{"compound": "Co2Fe", "space_group": "I4/mcm", "method": "HSE", "mean density of states in a window of roughly ±0.2 eV centred on EF [states/eV per atom]": 0.325, "spin polarization around the Fermi energy [%]": -40.66, "maximum local spin moment [μB]": 2.913}
{"compound": "Ti2Sn(001) surface", "space_group": "I4/mmm", "system": "18.0 Å thick", "method": "r²SCAN", "mean density of states in a window of roughly ±0.2 eV centred on EF [states/eV per atom]": 1.392}
{"compound": "Au5Cu", "system": "(010)-oriented slab, film thickness ca. 8 Å, Miller–Bravais indices {11-20} in the hexagonal parent, Li substitution at the outermost Au positions", "method": "HSE", "mean density of states in a window of roughly ±0.2 eV centred on EF [states/eV per atom]": 0.288}
{"compound": "Ni2Sn", "space_group": "P63/mmc", "system": "(11-20) surface, 8.5 Å film", "method": "LDA", "mean density of states in a window of roughly ±0.2 eV centred on EF [states/eV per atom]": 0.770}
{"compound": "Pd2Au3Sn2", "space_group": "C2/m", "method": "r²SCAN", "mean density of states in a window of roughly ±0.2 eV centred on EF [states/eV per atom]": 0.266}
{"compound": "CaCu2Si", "space_group": "R-3m", "method": "LDA", "mean density of states in a window of roughly ±0.2 eV centred on EF [states/eV per atom]": 0.337, "mean Fermi velocity ⟨vF⟩ [10⁵ m/s]": 6.880}
{"compound": "PdGeBi(100) surface", "space_group": "C2/m", "system": "8.8 Å thick", "method": "HSE", "mean density of states in a window of roughly ±0.2 eV centred on EF [states/eV per atom]": 0.298}
{"compound": "VP4 (vanadium tetraphosphide)", "space_group": "C2/c", "system": "(001) surface plane, 10.8 Å thick", "method": "LDA", "mean density of states in a window of roughly ±0.2 eV centred on EF [states/eV per atom]": 0.476}
{"compound": "TiIn", "system": "(001)-oriented slab, film thickness ca. 10 Å, Miller–Bravais indices {10-10} in the hexagonal parent, Ga substitution at the outermost In positions", "method": "GGA-PBEsol", "mean density of states in a window of roughly ±0.2 eV centred on EF [states/eV per atom]": 1.201, "spin polarization around the Fermi energy [%]": -15.54, "maximum local spin moment [μB]": 0.867}
{"compound": "CuZrP2", "space_group": "P4/nmm", "method": "HSE", "mean density of states in a window of roughly ±0.2 eV centred on EF [states/eV per atom]": 0.277}
{"compound": "Hf3Si(100) surface", "space_group": "I-4", "system": "10.8 Å thick", "method": "HSE", "mean density of states in a window of roughly ±0.2 eV centred on EF [states/eV per atom]": 0.552}
{"compound": "CaZrIr2", "space_group": "P4/mmm", "system": "(110) surface, 6.8 Å film", "method": "HSE", "mean density of states in a window of roughly ±0.2 eV centred on EF [states/eV per atom]": 0.448}
{"compound": "Au3Cu", "space_group": "Pmmm", "method": "vdW-DF-cx", "mean density of states in a window of roughly ±0.2 eV centred on EF [states/eV per atom]": 0.271, "mean Fermi velocity ⟨vF⟩ [10⁵ m/s]": 10.92}
{"compound": "VNiGe(001) surface", "space_group": "P21/m", "system": "20.1 Å thick", "method": "r²SCAN", "mean density of states in a window of roughly ±0.2 eV centred on EF [states/eV per atom]": 0.654}
{"compound": "Co2Ge3(010) surface", "space_group": "C2/c", "system": "9.9 Å thick", "method": "GGA-PBEsol", "mean density of states in a window of roughly ±0.2 eV centred on EF [states/eV per atom]": 0.451}
{"compound": "LaTaGe", "space_group": "P4/nmm", "method": "HSE", "mean density of states in a window of roughly ±0.2 eV centred on EF [states/eV per atom]": 0.582}